Calculated properties

PBEsol + transition-state theory with r²SCAN vibrations run on Al6Re (Cmcm), V_Al–V_Re complex (remark: the same calculation in r2SCAN missed its lab check on diffusion in compounds; a lower path may exist; may depend on the cell's size) finished: log10 D_d ∥ c (defect diffusivity in cm²/s, T = 300 °C) = -25.8
r²SCAN + transition-state theory with r²SCAN vibrations run on the Ru vacancy on Al/Ru-terminated Os2Al3-type Ru2Al3(112), ideal cut, lowest-energy termination (remark: this method missed its lab check on pure metals' adatoms; a lower path may exist; uses lower magnetic states in which it wasn't relaxed; this ideal face wouldn't be stable in equilibrium) finished: log10 D_defect (cm²/s) at 300 °C, ⊥ [-110] = -33.7
r²SCAN + transition-state theory with r²SCAN vibrations run on Al adatom on Al-terminated L12 Al3Sc(210), ideal bulk truncation, energetically most favorable termination (remark: this method missed its lab check on pure metals' adatoms; this ideal face wouldn't be stable in equilibrium) finished: log10 D_defect (cm²/s) at 300 °C, ⊥ [001] = -16.7
PBEsol + transition-state theory with r²SCAN vibrations run on NiSi (Pnma), complex of one Si atom on an Ni site and one Ni vacancy (remark: the same calculation in r2SCAN missed its lab check on diffusion in compounds; a lower path may exist) finished: log10 D_d ∥ c (defect diffusivity in cm²/s, T = 300 °C) = -20.7
PBEsol + transition-state theory with r²SCAN vibrations run on TiSi2 (Cmcm), V_Ti–V_Si complex (remark: the same calculation in r2SCAN missed its lab check on diffusion in compounds; a lower path may exist) finished: lg D of the migrating defect in the [010] direction (b axis), D in cm² s⁻¹, 300 °C = -26.7
PBEsol + transition-state theory with r²SCAN vibrations run on the Ir vacancy on fcc Ir(311), ideal cut (remark: the same calculation in r2SCAN missed its lab check on pure metals' adatoms) finished: log10 D_defect (cm²/s) at 300 °C, ⊥ [0-11] = -19.4, log10 of the thickness–diffusivity product δD_s for surface diffusion perpendicular to [0-11] in cm³ s⁻¹ at 100 °C = -46.1, log10 of the thickness–diffusivity product δD_s for surface diffusion perpendicular to [0-11] in cm³ s⁻¹ at 300 °C = -32.9, log10 of the thickness–diffusivity product δD_s for surface diffusion perpendicular to [0-11] in cm³ s⁻¹ at 400 °C = -29.3
PBEsol + transition-state theory with r²SCAN vibrations run on TaSi2 (P6222), Si on Ta's site paired with one Ta vacancy (remark: the same calculation in r2SCAN missed its lab check on diffusion in compounds; a lower path may exist) finished: log10 D_d ∥ c (defect diffusivity in cm²/s, T = 300 °C) = -41.4
RPBE + transition-state theory with r²SCAN vibrations run on YSi (Cmcm), Y self-interstitial (remark: the same calculation in r2SCAN missed its lab check on diffusion in compounds) finished: log10 of the defect diffusion coefficient along the a axis in cm²/s at 300 °C = -7.2
RPBE + transition-state theory with r²SCAN vibrations run on lithium vacancy on the aluminum/lithium-terminated (110) face of L1_2-ordered Al3Li, surface atoms displaced to the lowest-energy structure found in the as-cut cell (remark: the same calculation in r2SCAN missed its lab check on pure metals' adatoms; this form of the face wouldn't be stable in equilibrium) finished: log10 of the defect diffusion coefficient along [001] in cm²/s at 300 °C = -5.0, decimal logarithm of the thickness-weighted surface mass diffusivity δD in cm³/s at 100 °C, [001] direction, in the stoichiometric crystal = -20.8, decimal logarithm of the thickness-weighted surface mass diffusivity δD in cm³/s at 300 °C, [001] direction, in the stoichiometric crystal = -16.9, decimal logarithm of the thickness-weighted surface mass diffusivity δD in cm³/s at 400 °C, [001] direction, in the stoichiometric crystal = -15.8
PBEsol + transition-state theory with r²SCAN vibrations run on Si adatom on Si-terminated fluorite NiSi2(111), ideal bulk truncation, energetically most favorable termination (remark: the same calculation in r2SCAN missed its lab check on pure metals' adatoms; this ideal face wouldn't be stable in equilibrium) finished: log10 of the defect diffusivity in cm²/s at 300 °C = -10.8
PBEsol + transition-state theory with r²SCAN vibrations run on vacancy left by a missing La atom in the La-terminated (331) surface of C15 Al2La, ideal bulk truncation, energetically most favorable termination (remark: the same calculation in r2SCAN missed its lab check on pure metals' adatoms; this ideal face wouldn't be stable in equilibrium) finished: log10 of the defect diffusion coefficient along [-110] in cm²/s at 300 °C = -20.4, decimal logarithm of the thickness-weighted surface mass diffusivity δD in cm³/s at 100 °C, [-110] direction, in the stoichiometric crystal = -50.3, decimal logarithm of the thickness-weighted surface mass diffusivity δD in cm³/s at 300 °C, [-110] direction, in the stoichiometric crystal = -36.4, decimal logarithm of the thickness-weighted surface mass diffusivity δD in cm³/s at 400 °C, [-110] direction, in the stoichiometric crystal = -32.6
RPBE + transition-state theory with r²SCAN vibrations run on Al vacancy on Al/Cu-terminated D513 Cu2Al3(10-10), ideal bulk truncation, energetically most favorable termination (remark: the same calculation in r2SCAN missed its lab check on pure metals' adatoms; its lowest form is Cu vacancy plus Cu on Al's site; a lower form of the defect may exist; this ideal face wouldn't be stable in equilibrium) finished: log10 of the defect diffusion coefficient along [010] in cm²/s at 300 °C = -10.7, decimal logarithm of the thickness-weighted surface mass diffusivity δD in cm³/s at 100 °C, [010] direction, in the stoichiometric crystal = -27.8, decimal logarithm of the thickness-weighted surface mass diffusivity δD in cm³/s at 300 °C, [010] direction, in the stoichiometric crystal = -21.4, decimal logarithm of the thickness-weighted surface mass diffusivity δD in cm³/s at 400 °C, [010] direction, in the stoichiometric crystal = -19.7